DFT results

Task: estimate the DD-PBE0 result for the F_O defect in melt-quenched amorphous InGaZnO4 (quench rate: 270 K/ps) (oxygen site, original nearest neighbors: Ga 1.89 Å, Zn 2.04 Å, Zn 2.04 Å, Zn 2.10 Å) (remark: a learned potential made the glass; not checked against measurements; one site in one model; may include the glass's own relaxation; includes a lasting rearrangement of the glass).
Answer: (+1/-1) charge transition level below the CBM -0.26 eV